First-principles data

tetragonal SrCaO$_{2}$ in P4/mmm by vdW-DF-cx => lowest optical phonon at the zone centre (negative if imaginary) 139.7 cm⁻¹
cubic NaTl$_{2}$AlF$_{6}$ in Fm$\bar{3}$m by SevenNet-l3i5 (machine-learned potential) => bulk modulus 42 GPa
Sr2AsI in R-3m, -1.5% uniaxial strain along [1-100] by evGW0@r2SCAN => calculated smallest direct gap 2.755 eV
monoclinic Sr$_{6}$S$_{5}$Se in C2/m by PBEsol => hole mass (harmonic mean over directions) 0.486 m_e, shear modulus (Hill average) 33.57 GPa, Young's modulus (Hill average) 82.80 GPa, Poisson's ratio (Hill average) 0.233, longitudinal speed of sound in a polycrystal 4.971 km/s
AuInPd2 in P4mm by MACE-MPA-0 (machine-learned potential) => volume 17.7 Å³ per atom
tetragonal KNaMg$_{2}$As$_{2}$ in P4mm by r2SCAN+D4 (remark: without LO-TO splitting) => highest zone-center phonon frequency 308 cm⁻¹
monoclinic AgSbS in C2/m by HSE06 => calculated smallest direct gap 0.678 eV
trigonal Ta$_{2}$HfMoP$_{4}$ in P3m1 by PET-MAD-S 1.6 (machine-learned potential) => volume 15.9 Å³ per atom
monoclinic Rb$_{2}$H$_{2}$Te in C2/c, (100) plane strained biaxially by -0.8% by DD-RSH-CAM => calculated band gap 4.87 eV
rhombohedral Li$_{4}$AgCl$_{5}$ in R3m by LDA => mean electron effective mass 0.67 electron masses
Ca4Au4BiSb3 in P-43m by HSE06 => calculated band gap 0.00 eV
WIr7 in Fm-3m by rSCAN => volume 14.4 Å³ per atom